DFT results

Formula & Symmetry & Case & Theory & Remark & Result \\
\hline
monoclinic hafnium(IV) oxide & - & pair made of a Sr dopant on a Hf site and a Si dopant on a Hf site, charge -1, spin 1/2, about C1 symmetry, nucleus: Sr with 7 O at 2.27 to 2.61 Å, part of the defect, 4.41 Å from the atom with the most spin & HSE06 & this charge is never the stable one & Voronoi spin population of the atom 0.005 electrons; integrated s spin density inside the atomic PAW sphere 0.002 electrons; l = 1 component of the spin population in the atom's PAW sphere 0.002 electrons; d-orbital spin population in the atom's PAW sphere 0.002 electrons \\
diamond cubic elemental silicon & Fd$\bar{3}$m & pair made of a substitutional Se impurity and a substitutional Ge impurity, charge +1, spin 1/2, about C3v symmetry, nucleus: Si with 4 Si at 2.35 to 2.36 Å, 3.67 Å from the atom with the most spin, mean of 3 alike & HSE06 & probably depends on the cell's size & Voronoi spin population of the atom 0.011 electrons; integrated s spin density inside the atomic PAW sphere 0.001 electrons; l = 1 component of the spin population in the atom's PAW sphere 0.001 electrons; d-orbital spin population in the atom's PAW sphere 0.001 electrons \\
4H-SiC & P63mc & vanadium (V, which isn't a vacancy) on Si's site next to a vacancy of C, 4H polytype, charge -2, spin 1/2, on the hexagonal site of C and the quasi-cubic site of Si, about Cs symmetry, nucleus: Si with 3 C at 1.92 to 1.96 Å and 1 V at 2.58 Å, 2.58 Å from the atom with the most spin, mean of 2 alike & DD-PBE0 on HSE06 geometries & - & Voronoi spin population of the atom -0.034 electrons \\
beta-trisilicon tetranitride & - & pair made of a Si-on-N antisite and a Hf dopant on a Si site, charge 0, spin 1/2, on the N site with 3 Si at a mean 1.74 Å, about C1 symmetry, nucleus: Si with 3 N at 1.71 to 1.88 Å and 1 Si at 2.34 Å, 2.34 Å from the atom with the most spin & PBEsol on HSE06 geometries & - & Voronoi spin population of the atom 0.087 electrons \\
diamond-cubic germanium & Fd$\bar{3}$m & pair made of a monovacancy and a substitutional Sb impurity, at the measured lattice, charge 0, spin 1/2, about Cs symmetry, nucleus: Ge with 4 Ge at 2.45 to 2.49 Å, 5.98 Å from the atom with the most spin, mean of 2 alike & DD-PBE0 on HSE06 geometries & - & Voronoi spin population of the atom 0.021 electrons \\
anatase titanium(IV) oxide & I4$_1$/amd & vanadium dopant on a Ti site, charge +2, spin 1/2, about C1 symmetry, nucleus: Ti with 6 O at 1.84 to 2.07 Å, 2.07 Å from the atom with the most spin & PBEsol on HSE06 geometries & a lower, rearranged state exists & Voronoi spin population of the atom -0.022 electrons \\
HfZrO4 & Pc & Ga on Hf's site next to a vacancy of O, polar orthorhombic phase, Hf and Zr in alternate (001) planes, charge -2, spin 1/2, on the O site with 2 Hf and 1 Zr at a mean 2.11 Å, about C1 symmetry, nucleus: Zr with 7 O at 2.04 to 2.25 Å, 3.52 Å from the atom with the most spin & r2SCAN on HSE06 geometries & - & Voronoi spin population of the atom 0.014 electrons \\
cubic Y2O3 & Ia-3 & Ca on Y's site next to F on O's site, charge +1, spin 1/2, on the Y site with 6 O at a mean 2.28 Å, about C1 symmetry, nucleus: F with 3 Y at 2.34 to 2.47 Å and 1 Ca at 2.43 Å, part of the defect, 3.65 Å from the atom with the most spin & PBEsol on HSE06 geometries & - & Voronoi spin population of the atom 0.000 electrons \\